AlHf<sub>2</sub>Ti (Fm-3m) | LDA (remark: doubtful) | volume: 18.0 Å³/atom